PET-OMAD-S (machine-learned potential) gives tetragonal Ti₂NbN₃ (I4/mmm, no. 139) a V/N of 9.7 Å3/atom.

DFT (PBEsol) gives Cu2Sb-type manganese aluminum germanide(100) surface (P4/nmm, no. 129) (5.8 Å thick) a N(E) within ~0.2 eV of EF of 0.785 states/eV per atom, a spin polarisation near the Fermi level of -21.58 % and a largest on-site spin moment of 2.362 μB.